Relaxed structures from a DFT study of these cases:
- (cyclopentadienyl)tris(dimethylamido)hafnium adsorbed on Mo(110), with half a layer of O in threefold hollows (2×1)
- the reaction HfCp(NMe2)3 → Hf(C5H5)(NMe2)2* + NMe2* (HfCp(NMe2)3 = (cyclopentadienyl)tris(dimethylamido)hafnium) on Mo(110), with half a layer of O in threefold hollows (2×1)
- the reaction HfCp(NMe2)3 → C11H22HfN3* + H* (by C-H scission, on the surface's metal atoms; HfCp(NMe2)3 = (cyclopentadienyl)tris(dimethylamido)hafnium) on Mo(110), with half a layer of O in threefold hollows (2×1)
- the reaction HfCp(NMe2)3 → Hf(NMe2)3* + C5H5* (HfCp(NMe2)3 = (cyclopentadienyl)tris(dimethylamido)hafnium) on Mo(110), with half a layer of O in threefold hollows (2×1)

They can include metastable forms and reference structures, such as a clean host or a free molecule. Learned potentials proposed many of the starting structures, and made any amorphous part.

A slab (C11H23HfMo64N3O8), relaxed in r2SCAN+rVV10 with the first 32 atoms held:
110
Lattice="10.8912 0 0 -3.6304 10.2683 0 0 0 30" pbc="T T F"
Mo 0.908 1.284 6
Mo 3.63 1.284 6
Mo 6.353 1.284 6
Mo 9.076 1.284 6
Mo 0 3.851 6
Mo 2.723 3.851 6
Mo 5.446 3.851 6
Mo 8.168 3.851 6
Mo -0.908 6.418 6
Mo 1.815 6.418 6
Mo 4.538 6.418 6
Mo 7.261 6.418 6
Mo -1.815 8.985 6
Mo 0.908 8.985 6
Mo 3.63 8.985 6
Mo 6.353 8.985 6
Mo 0 0 8.223
Mo 2.723 0 8.223
Mo 5.446 0 8.223
Mo 8.168 0 8.223
Mo -0.908 2.567 8.223
Mo 1.815 2.567 8.223
Mo 4.538 2.567 8.223
Mo 7.261 2.567 8.223
Mo -1.815 5.134 8.223
Mo 0.908 5.134 8.223
Mo 3.63 5.134 8.223
Mo 6.353 5.134 8.223
Mo -2.723 7.701 8.223
Mo 0 7.701 8.223
Mo 2.723 7.701 8.223
Mo 5.446 7.701 8.223
Mo 3.628 1.31 10.444
Mo 9.069 1.286 10.433
Mo 2.735 3.858 10.436
Mo 8.15 3.872 10.414
Mo 1.788 6.42 10.388
Mo 7.248 6.454 10.444
Mo 0.892 8.996 10.413
Mo 0.916 1.3 10.467
Mo 6.335 1.306 10.489
Mo -0.014 3.855 10.464
Mo 5.449 3.863 10.489
Mo -0.931 6.432 10.489
Mo 4.546 6.432 10.466
Mo -1.835 9.004 10.511
Mo 3.631 8.983 10.466
Mo 6.343 9.003 10.457
Mo 5.322 0.093 12.596
Mo 1.8 2.52 12.636
Mo 9.847 2.654 12.606
Mo 6.381 5.121 12.649
Mo 3.493 5.214 12.558
Mo 8.967 5.216 12.627
Mo 2.586 7.743 12.579
Mo 7.28 2.538 12.663
Mo 0.931 5.09 12.674
Mo 0.033 7.643 12.657
Mo 5.412 7.631 12.717
Mo -0.883 10.234 12.665
Mo 4.55 10.231 12.714
Mo 7.118 10.26 12.727
Mo 8.053 7.807 12.755
Mo 4.379 2.595 12.888
O 6.786 0.912 13.799
O 1.392 0.958 13.785
O 0.385 3.454 13.788
O -0.505 6.022 13.81
O -1.256 8.596 13.837
O 3.923 8.569 13.759
O 6.027 3.536 13.94
O 4.94 5.929 13.971
C 7.287 9.313 14.951
H -2.551 9.481 15.106
C 9.944 0.078 15.22
H 10.192 1.13 15.29
N 3.991 2.558 15.262
H 2.55 6.818 15.274
C 6.671 8.065 15.336
H 7.189 7.114 15.415
H 1.971 3.2 15.469
Hf 4.894 4.535 15.498
H 4.46 0.514 15.647
H 5.859 1.591 15.606
H 2.227 1.473 15.748
H 7.637 3.081 15.719
C 5.201 9.734 15.835
C 4.818 1.522 15.909
C 2.659 2.466 15.887
C 5.421 8.355 15.903
H 4.305 10.242 16.162
H 1.404 5.931 16.29
C 2.397 6.406 16.275
H 4.716 7.625 16.275
H 8.606 4.416 16.355
C 7.731 3.779 16.552
N 3.449 5.47 16.606
N 6.524 4.575 16.717
H 4.754 1.619 17.003
H 2.745 2.642 16.965
H 2.371 7.25 16.982
H 7.945 3.197 17.46
H 7.553 6.13 17.715
C 6.676 5.482 17.845
C 3.313 5.016 17.98
H 5.803 6.127 17.952
H 4.078 4.27 18.231
H 2.33 4.558 18.16
H 3.426 5.848 18.69
H 6.815 4.928 18.785

A slab (C11H23HfMo64N3O8), relaxed in r2SCAN+rVV10 with the first 32 atoms held:
110
Lattice="10.8912 0 0 -3.6304 10.2683 0 0 0 30" pbc="T T F"
Mo 0.908 1.284 6
Mo 3.63 1.284 6
Mo 6.353 1.284 6
Mo 9.076 1.284 6
Mo 0 3.851 6
Mo 2.723 3.851 6
Mo 5.446 3.851 6
Mo 8.168 3.851 6
Mo -0.908 6.418 6
Mo 1.815 6.418 6
Mo 4.538 6.418 6
Mo 7.261 6.418 6
Mo -1.815 8.985 6
Mo 0.908 8.985 6
Mo 3.63 8.985 6
Mo 6.353 8.985 6
Mo 0 0 8.223
Mo 2.723 0 8.223
Mo 5.446 0 8.223
Mo 8.168 0 8.223
Mo -0.908 2.567 8.223
Mo 1.815 2.567 8.223
Mo 4.538 2.567 8.223
Mo 7.261 2.567 8.223
Mo -1.815 5.134 8.223
Mo 0.908 5.134 8.223
Mo 3.63 5.134 8.223
Mo 6.353 5.134 8.223
Mo -2.723 7.701 8.223
Mo 0 7.701 8.223
Mo 2.723 7.701 8.223
Mo 5.446 7.701 8.223
Mo 3.611 1.292 10.42
Mo 9.053 1.3 10.422
Mo 2.715 3.875 10.446
Mo 8.14 3.873 10.434
Mo 1.829 6.416 10.443
Mo 7.261 6.421 10.445
Mo 0.892 9.005 10.419
Mo 6.336 9.012 10.406
Mo 0.904 1.294 10.478
Mo 6.343 1.291 10.483
Mo -0.017 3.875 10.482
Mo 5.421 3.871 10.497
Mo -0.904 6.428 10.484
Mo 4.551 6.421 10.501
Mo -1.822 8.996 10.468
Mo 3.621 8.995 10.473
Mo 5.33 0.062 12.627
Mo 10.78 0.062 12.63
Mo 4.397 2.638 12.606
Mo 9.825 2.648 12.601
Mo 2.613 7.763 12.598
Mo 8.063 7.832 12.59
Mo 1.797 2.517 12.671
Mo 7.227 2.53 12.681
Mo 0.909 5.086 12.674
Mo 6.417 5.147 12.723
Mo 8.937 5.149 12.74
Mo 0.023 7.649 12.67
Mo 5.453 7.693 12.654
Mo -0.883 10.24 12.68
Mo 4.55 10.243 12.681
Mo 3.471 5.099 12.866
O 1.289 0.891 13.808
O 6.748 0.896 13.807
O 0.357 3.449 13.798
O -0.448 6.05 13.844
O -1.359 8.628 13.791
O 4.039 8.618 13.787
O 5.083 6.153 13.949
O 5.815 3.469 13.963
N 7.743 5.268 14.713
H 7.387 7.371 14.85
H 8.242 3.245 15.221
N 3.378 4.636 15.155
H 3.452 2.512 15.284
H 1.813 3.201 15.378
H 1.487 5.605 15.36
C 7.941 6.575 15.37
H -1.892 6.841 15.417
H -1.356 4.424 15.516
H 2.89 6.692 15.47
C 8.453 4.263 15.557
Hf 5.536 4.866 15.646
H 6.519 1.916 15.723
C 2.858 3.351 15.661
C 2.516 5.698 15.724
H 4.512 8.211 16.03
H 7.564 6.565 16.403
H 8.142 4.357 16.607
C 6.117 2.006 16.727
H 5.312 1.262 16.823
H 2.911 3.325 16.756
H 2.47 5.619 16.819
C 5.197 7.833 16.776
N 5.621 3.346 17.003
H 6.538 9.539 17.085
C 5.2 6.491 17.324
C 6.242 8.53 17.339
H 6.901 1.725 17.445
H 4.249 5.997 17.541
C 5.069 3.354 18.35
C 6.253 6.471 18.324
C 6.889 7.693 18.299
H 4.304 2.573 18.459
H 4.617 4.309 18.611
H 7.752 7.967 18.892
H 6.492 5.64 18.972
H 5.85 3.14 19.092
